r²SCAN gives C49 hafnium disilicide a computed band gap of 0.00 eV. Measurements on it find a band gap of 0 eV (metallic, no gap).